When Nb on Hf's site near the interface of monoclinic HfO2(001) on amorphous SiO2 (1.0 Å into the monoclinic HfO2 from interface 2, at a site bonded to 7 O) is calculated with HISS (remark: one site in one model; shallow levels aren't counted), the favoured charge state with the Fermi level at the valence band edge of monoclinic HfO$_2$ is 1 e and the stable charge state at E$_F$ = E$_{CBM}$ of monoclinic HfO$_2$ is -1 e.